Computed values

Crystal	Symmetry	System	Functional	Remark	Result
ZnCdHgS3	Cc	-	r2SCAN+D3(BJ)-ATM+SOC	-	harmonic mean of the directional hole effective masses 0.343 m_0; energy of mixing ΔE_mix (reference states: Cd2HgS3 and Zn2HgS3, both in space group Cmc21) 1.142 meV per atom
CaHgI2	#166	-	WC	doubtful: it relaxed to a cell whose proportions differ from the given one's by over 8%	harmonic mean of the directional hole effective masses 0.424 m_0; isotropic shear modulus μ (Hill approximation) 6.67 GPa; Young's modulus (Voigt–Reuss–Hill average) 16.40 GPa; C11 21.72 GPa; C12 5.03 GPa
YAgS2	P-421m	-	HISS	-	harmonic mean of the directional hole effective masses 0.605 m_0
KLiTlSb	#160	-	r²SCAN	-	harmonic mean of the directional hole effective masses 0.428 m_0
RbSnInCl6	#149	-	r²SCAN	doubtful	harmonic mean of the directional hole effective masses 7.098 m_0
MgPb6S7	#12	-	LDA	-	harmonic mean of the directional hole effective masses 0.255 m_0
Sc5Ga2N7	#12	-	r²SCAN	-	harmonic mean of the directional hole effective masses 0.443 m_0
Ca2NbN3	C2/c	-	PBEsol	-	harmonic mean of the directional hole effective masses 0.557 m_0; isotropic shear modulus μ (Hill approximation) 51.88 GPa; Young's modulus (Voigt–Reuss–Hill average) 136.7 GPa; Voigt-Reuss-Hill Poisson ratio ν_VRH 0.317; longitudinal wave velocity of the polycrystalline aggregate 7.013 km s⁻¹; S-wave velocity of the polycrystalline material 3.627 km s⁻¹
In3GaAl3N7	#8	-	mBJ	doubtful	harmonic mean of the directional hole effective masses 0.977 m_0
RbMgP	P4/nmm	-	HSE06	-	harmonic mean of the directional hole effective masses 0.710 m_0
InGa2TeSe2	#8	-	rev-vdW-DF2	doubtful: the gap is so narrow that the bands may be inverted	harmonic mean of the directional hole effective masses 0.113 m_0
CsAu2P	#63	-	r²SCAN	-	harmonic mean of the directional hole effective masses 0.587 m_0
Ac4Se2TeSH4	#12	-	r²SCAN	-	harmonic mean of the directional hole effective masses 1.050 m_0; energy of mixing ΔE_mix (reference states: Ac2SeTeH2 and Ac2SeSH2, both in space group P-3m1) 25.40 meV per atom
Mo3S2Se4	#8	isolated sheet, thickness 1 layer	rVV10	-	harmonic mean of the directional hole effective masses 0.672 m_0
K2Li2TiS4	#1	-	r²SCAN	doubtful	harmonic mean of the directional hole effective masses 5.236 m_0
InSb3S2Te4	P1	-	vdW-DF	doubtful	harmonic mean of the directional hole effective masses 0.292 m_0
Pb4TeSO10	#8	-	HSE06	-	harmonic mean of the directional hole effective masses 1.503 m_0
CrAlF6	#148	-	HLE16	doubtful	harmonic mean of the directional hole effective masses 4.923 m_0
MgMoO4	#125	-	PBEsol	-	harmonic mean of the directional hole effective masses 2.632 m_0
Ca2TiPb3O10	P-1	-	PBEsol	-	harmonic mean of the directional hole effective masses 2.572 m_0; energy of mixing ΔE_mix (reference states: CaTi2O5 and CaPb2O5, both in space group P-1) 34.13 meV per atom
Ac4Cd4As3PO4	#107	-	PBEsol	-	harmonic mean of the directional hole effective masses 0.254 m_0; energy of mixing ΔE_mix (reference states: AcCdPO and AcCdAsO, both in space group P4/nmm) 1.037 meV per atom
Bi2Sb2STe5	#10	isolated sheet, thickness 1 layer	r2SCAN+D3(BJ)	doubtful	harmonic mean of the directional hole effective masses 0.545 m_0
Na9Ta2VTe12	#156	-	r²SCAN	-	harmonic mean of the directional hole effective masses 0.452 m_0
CaPb4Te4Se	#87	-	SG4	-	harmonic mean of the directional hole effective masses 0.191 m_0
ordered La2Te2.75S0.25	#5	-	PBEsol	-	harmonic mean of the directional hole effective masses 0.617 m_0; energy of mixing ΔE_mix (reference states: La2Te3 and La2S3, both in space group Fddd) 8.259 meV per atom
Na2AgAuPb2Se4	#2	-	PBEsol	-	harmonic mean of the directional hole effective masses 0.490 m_0; energy of mixing ΔE_mix (reference states: NaAuPbSe2 and NaAgPbSe2, both in space group P2/c) -2.025 meV per atom
ordered GaTe0.5Se0.5	#62	-	r2SCAN+rVV10	-	harmonic mean of the directional hole effective masses 0.306 m_0
Cs2MgCdSbAs	#24	-	mBEEF	-	harmonic mean of the directional hole effective masses 0.483 m_0; energy of mixing ΔE_mix (reference states: Cs2MgCdAs2 and Cs2MgCdSb2, both in space group P-4m2) 8.485 meV per atom
AgZn2BO4	#121	-	LDA	-	harmonic mean of the directional hole effective masses 1.423 m_0
In2Al2PAs3	#35	-	r²SCAN	-	harmonic mean of the directional hole effective masses 0.204 m_0; isotropic shear modulus μ (Hill approximation) 37.55 GPa; Young's modulus (Voigt–Reuss–Hill average) 95.54 GPa; Voigt-Reuss-Hill Poisson ratio ν_VRH 0.272; hardness (Vickers, empirical estimate) 5.670 GPa; longitudinal wave velocity of the polycrystalline aggregate 5.155 km s⁻¹
Au2CuAgS8	P2	-	TASK	-	harmonic mean of the directional hole effective masses 0.755 m_0
Hg2MgZn7Se2Te8	Cm	-	r²SCAN	-	harmonic mean of the directional hole effective masses 0.242 m_0